Computed values

## MgGeZnO₃ (No. 156), fixed MgCdZnO₃ cell
PBEsol results
remark: doubtful
mean electronic relative permittivity: 5.824